{"compound": "Co3AgAl4", "space_group": "P4/mmm", "system": "at 3 GPa", "method": "PBEsol", "electronic DOS in a window of about ±0.2 eV centered on the Fermi energy [states/eV per atom]": 0.483}